Calculated properties

We ran r2SCAN meta-GGA on intermetallic TiZrAg [I4mm] and found that its E_form is -0.1 eV atom⁻¹.